We ran DFT-r2SCAN on BaSrTi2O6 (space group Imm2) and found that its enthalpy of mixing ΔH_mix from the Amm2 end members BaTiO3 and SrTiO3 is 10.10 meV atom⁻¹.